Calculated properties

* (01-12) LaY2ScSe6 surface (space group R3, #146), terminated by 2 Se, with La beneath, from the bulk band edges: HSE06 ionization potential (IP) 5.73 eV
* rutile GeO2 (space group P42/mnm), (210) surface, ending in O over O, Ge and O, from the bulk band edges: r²SCAN ionization potential (IP) 8.75 eV
* (010) Ag2FeSnSe4 surface (space group Pmn2_1, #31), terminated by 2 Se, with 2 Ag beneath, from the bulk band edges: HSE06 ionization potential (IP) 5.61 eV
* (103) anti-Ruddlesden-Popper Ca4P2O surface, terminated by a half-occupied layer of Ca, with P beneath, from the bulk band edges: r²SCAN ionization potential (IP) 2.12 eV
* LiBS2O8 (space group Pc), (001) surface, ending in half a plane of O over half a plane of O and S, from the bulk band edges: HSE06 ionization potential (IP) 10.82 eV
* (001) CaAl2O4 surface (space group P2_1/c, #14), terminated by 2 O, with O beneath, from the bulk band edges: r²SCAN ionization potential (IP) 7.62 eV
* (110) SrMgSi2P4 surface (space group I-4, #82), P-terminated, with MgSi beneath, from the bulk band edges: HSE06 ionization potential (IP) 5.65 eV
* (100) Ba2SmOsO6 surface (space group Fm-3m, #225), O-terminated, with 2 Ba beneath, from the bulk band edges: r²SCAN (remark: 4f levels left out) ionization potential (IP) 2.83 eV
* (101) SrMnSbF surface (space group P4/nmm, #129), Sr-terminated, with MnF beneath, from the bulk band edges: HSE06 ionization potential (IP) 3.12 eV
* (001) 6H-perovskite Ba3CaSb2O9 surface, terminated by a half-occupied layer of BaO, with O and Sb beneath, from the bulk band edges: HSE06 ionization potential (IP) 6.98 eV
* (110) tetragonal perovskite SrHfO3 surface, Sr2O2-terminated, with O beneath, from the bulk band edges: r²SCAN ionization potential (IP) 4.60 eV
* (100) cotunnite-type BaBrCl surface, Cl-terminated, with Br beneath, from the bulk band edges: r2SCAN+rVV10 ionization potential (IP) 8.01 eV
* (101) Sr5Ga6O14 surface (space group P2_1/c, #14), terminated by a half-occupied layer of O, with a half-occupied layer of O and O beneath, from the bulk band edges: HSE06 ionization potential (IP) 6.77 eV
* (100) Mg3CdTe4 surface (space group P-4m2, #115), MgCdTe2-terminated, with Mg2Te2 beneath, from the bulk band edges: HSE06 ionization potential (IP) 6.23 eV
* (100) sillenite Bi12TiO20 surface, terminated by 2 O, with Bi2O2 beneath, from the bulk band edges: r²SCAN ionization potential (IP) 5.93 eV
* (10-10) LiSrP surface (space group P6_3/mmc, #194), terminated by Li (out of LiP), with P (out of LiP) and 2 Sr beneath, from the bulk band edges: r²SCAN ionization potential (IP) 3.12 eV
* (10-10) MgZn4S5 surface (space group P3m1, #156), Mg2Zn3S5-terminated, with Zn5S5 beneath, from the bulk band edges: r²SCAN ionization potential (IP) 6.07 eV
* (001) BaRh2Ge4S6 surface (space group Pbca, #61), GeS-terminated, with Ge beneath, from the bulk band edges: r²SCAN ionization potential (IP) 5.38 eV
* (001) BeSiSb2 surface (space group I-42d, #122), terminated by a half-occupied layer of BeSi, with 2 Sb beneath, from the bulk band edges: HSE06 ionization potential (IP) 4.80 eV
* (11-20) MgCd4Te5 surface (space group R3m, #160), MgCd4Te5-terminated, with MgCd4Te5 beneath, from the bulk band edges: HSE06 ionization potential (IP) 5.81 eV
* BaZn2O3 (space group Immm), (001) surface, ending in Zn over O, from the bulk band edges: r²SCAN ionization potential (IP) 4.82 eV
* (110) CsSbF4 surface (space group Pbam, #55), Cs-terminated, with F beneath, from the bulk band edges: HSE06 ionization potential (IP) 6.56 eV
* (101) mixed-valence perovskite CsAuI3 surface, terminated by a half-occupied layer of Au, with I beneath, from the bulk band edges: HSE06 ionization potential (IP) 5.92 eV
* (10-1) Ag5BiO4 surface (space group P2_1/c, #14), terminated by a half-occupied layer of Ag, with O, O, Ag2Bi, Ag2O4, Ag2Bi, O, O and 4 Ag beneath, from the bulk band edges: HSE06 ionization potential (IP) 5.40 eV